Calculated properties

Formula, Symmetry, Case, Theory, Remark, Result
the gas-phase silylation TiCl4 + SiH2Cl2 → Ti(SiHCl2)Cl3 + HCl, -, -, PW6B95-D3(BJ)//ωB97X-D3(BJ), not checked against measurements, reaction enthalpy ΔH_r (298 K) 152.8 kJ mol⁻¹
amorphous ternary oxide containing indium and zinc in a mole ratio of 1 to 5, -, "In atom (bonded to 5 O at 2.04 to 2.20 Å), pristine structure from quench run 2", HSE06 on r2SCAN geometries, "such values missed their lab check, which had only other elements; a learned potential made the glass", ¹¹⁵In C_Q -110 MHz
bare TiN(100), -, "reaction Ru(chd)(CO)3 → Ru(chd)(CO)2* + CO* (Ru(chd)(CO)3 = tricarbonyl(1,3-cyclohexadiene)ruthenium) at a full inhibitor layer of butanethiol (bound by BuSH → C4H9S* + ½ H2; 5.6 per nm²), less one molecule per cell,, 1.78 nm² cell", r2SCAN+rVV10, "not checked against measurements; from a constrained structure, not a true saddle; the inhibitors move aside, over an unknown barrier; the reference layer relaxed to a lower form; the true top may be higher", "ΔE‡ relative to the separated reactants 1.89 eV; activation barrier relative to the adsorbed state 2.38 eV; increase in TS energy caused by the inhibitor, relative to the uninhibited surface, each at its best site 2.82 eV"
"WCl5 adsorbed on dried amorphous SiO2, with strained, exposed Si and 1.4 free OH per nm²", -, "coverage 0.69 per nm², reacted: its W on 1 O, 1 of its Cl on 1 Si, inserted into a surface bond, and in the surface 1 Si-O bond opened", rev-vdW-DF2//r2SCAN+rVV10, "the same calculation in r2SCAN+rVV10 missed its lab check; one small patch, and a learned potential made the glass; the surface is metastable, as it has a lower form; other products may be lower", "ΔE_ads, reactive, from the gas phase (exothermic < 0) -1.78 eV"
wurtzite GaN, P63mc, "F on N's site next to a vacancy of Ga, charge 0, spin 1/2, about C1 symmetry, nucleus: Ga with 4 N at 1.92 to 1.95 Å, 1.92 Å from the atom with the most spin", DD-PBE0 on HSE06 geometries, -, ⁶⁹Ga quadrupolar coupling constant C_Q -10.5 MHz; ∫(ρ↑ − ρ↓) dV over the atom's Voronoi cell -0.003 electrons
α-Al2O3, R-3c, "vacancy of Al, charge -1, spin 1, about C1 symmetry", hybrid DFT (HSE06), -, total spin population on the Al atoms -0.03 electrons; total spin population on the O atoms 2.03 electrons
gaseous Ir(CO)(PMe3)⁻, -, "singlet, anion of: carbonyl(trimethylphosphine)iridium", ωB97X-D3(BJ), -, energy of zero-point vibrations 3.325 eV
Si adatom on the Si/Ta-terminated (11-20) surface of C40 TaSi₂, -, "non-reconstructed surface, lowest-γ termination", DFT (PBEsol), the same calculation in r2SCAN missed its lab check on pure metals' adatoms; this ideal face wouldn't be stable in equilibrium, "hopping barrier along [001] 1.45 eV; E_m⊥, migration barrier perpendicular to the [001] direction 1.27 eV"
baddeleyite-type hafnium oxide, -, "Au at the Hf position (Au_Hf), charge +2, spin 1/2, about C1 symmetry, nucleus: O with 4 Hf at 2.15 to 2.24 Å, 2.52 Å from the atom with the most spin", hybrid DFT (HSE06), -, "a_iso(¹⁷O) -6.08 MHz; axial component of the ¹⁷O hyperfine tensor, (A∥ − A_iso)/2 -4.97 MHz; e²qQ/h for ¹⁷O -0.59 MHz; EFG asymmetry parameter η 0.85; ∫(ρ↑ − ρ↓) dV over the atom's Voronoi cell 0.025 electrons; PAW-sphere s spin population of the atom 0.001 electrons"
the gas-phase reaction N(CH3)3 → N(CH3)2 + CH3, -, -, PBE0-D3(BJ), -, "heat of reaction, ΔH, at 298 K 315.8 kJ mol⁻¹; Δ_rS(298 K, 1 bar) 186 J/(mol K)"
silicon (Si), -, "Al–Pt defect pair (Al_Si–Pt_Si), charge 0, spin 1/2, about C1 symmetry, nucleus: Si with 1 Pt at 2.34 Å and 3 Si at 2.34 to 2.39 Å, 4.02 Å from the atom with the most spin", hybrid DFT (HSE06), -, ∫(ρ↑ − ρ↓) dV over the atom's Voronoi cell 0.085 electrons; PAW-sphere s spin population of the atom 0.003 electrons; integrated p spin density inside the atomic PAW sphere 0.025 electrons; integrated d spin density inside the atomic PAW sphere 0.004 electrons
am-InGaZnO₄, -, "O atom (bonded to 1 In, 2 Ga and 1 Zn at 1.90 to 2.25 Å), pristine structure from quench run 3", r2SCAN with semicore states, such values missed their lab check; a learned potential made the glass, ¹⁷O quadrupolar coupling constant C_Q 3.34 MHz